Computed values

Crystal & Symmetry & System & Functional & Remark & Result \\
\hline
Mn$_2$Ti$_3$O$_8$ & P4$_3$32 & V$_{O}$[0], O-rich & r²SCAN & - & formation enthalpy 5.71 eV \\
ScRu2Sb & Fm-3m & (110) surface & r²SCAN & - & surface energy per unit area 1.83 J/m^2 \\
double perovskite strontium copper tellurate & - & - & r²SCAN+rVV10 & - & conduction-band effective mass 2.03 m_0 \\
La$_3$Al$_2$Sn$_2$ & Immm & - & PBEsol & the magnetic order is undecided & largest atomic magnetic moment 0.14 μB; μ_0M_s 0.05 T; unsigned degree of spin polarisation at E$_F$ 3 % \\
Ca$_2$Mn$_2$As$_2$O & C2/m & (111) surface plane & r²SCAN & - & ionization potential (IP) 3.85 eV \\
YbSi2 & P6/mmm & - & r²SCAN & - & magnetization M 0.00 μ_B/atom \\
Mo$_2$Ga$_2$C & P$\bar{3}$m1 & - & r²SCAN & - & ΔE$_f$ 0.01 eV atom⁻¹ \\
TcAg8Ge7Si8P24 & Cm & - & r²SCAN & - & V/N 20.0 Å3/atom \\
Zr$_3$S & Cmcm & (023) surface plane & r²SCAN+rVV10 & - & surface energy per unit area 1.85 J/m^2 \\
Rh3S8 & R-3 & (10-11) surface & RPBE & - & ΔE_H (RPBE) -0.35 eV; ΔE_O (RPBE) 1.38 eV; RPBE adsorption energy difference E$_{ads}$(H) − E$_{ads}$(O) -1.72 eV \\
PrNi$_3$Sb$_2$ & C2/m & - & r²SCAN & - & ΔE$_f$ -0.54 eV atom⁻¹ \\
Sc$_3$Pt$_5$ & P$\bar{6}$2m & (11$\bar{2}$1) surface plane & r²SCAN & - & surface energy per unit area 1.44 J/m^2 \\
AuMo$_6$Se$_8$ & R$\bar{3}$ & - & r²SCAN & - & shear modulus of elasticity 16 GPa; elastic modulus (E) 44 GPa \\
Ti8Si & C2/m & - & PBEsol & - & shear modulus of elasticity 63 GPa; elastic modulus (E) 163 GPa \\
AuHg$_8$As$_{15}$ & Cm & - & r²SCAN+rVV10 & - & ΔE$_f$ 0.07 eV atom⁻¹ \\
o-CsCu$_5$S$_3$ & - & - & r²SCAN+rVV10 & - & magnetization M 0.00 μ_B/atom \\
Al$_2$Se$_3$ (aluminium selenide) & Cc & - & r²SCAN & - & electronic part of the relative permittivity at the r²SCAN level 5.40 \\
Tl2Cu2ZrTe4 & C222 & - & DD-r²SCANH with spin-orbit coupling & - & computed VBM–CBM gap 0.92 eV \\
Pd(BF$_4$)F & P4/n & - & r²SCAN+rVV10 & with most of the surface rearranged & elongation of the Wulff shape 1.36; flatness of the equilibrium crystal shape 1; surface area fraction of the dominant form on the equilibrium crystal shape 56 %; ⟨γ⟩_Wulff 0.47 J/m^2; formation energy of a 5 nm nanoparticle -2.292 eV atom⁻¹; sphericity Ψ of the equilibrium particle shape 0.892 \\
Lu2Mo3O12 & Pbcn & - & HSE06 & - & computed smallest direct gap 5.55 eV; computed energy gap including spin-orbit interaction 5.48 eV \\
Ba3Ag4Sn4 & Immm & neutral Sn vacancy & r²SCAN & - & M$_{tot}$(with vacancy) − M$_{tot}$(pristine) 0.00 μB \\
Ta$_3$GeC & Cmcm & (131) surface plane & r²SCAN & - & surface energy per unit area 2.18 J/m^2 \\
Li$_3$Pd$_{13}$ & Amm2 & - & r²SCAN & - & mass per unit volume 10.06 g/cc; energy above the convex hull of competing phases 44 meV/atom; cohesive energy 3.81 eV atom⁻¹; total DOS at the Fermi energy 1.14 per eV per atom \\
ZrTa$_2$C$_2$ & Immm & (011) surface plane & r²SCAN+rVV10 & - & work function φ 3.96 eV \\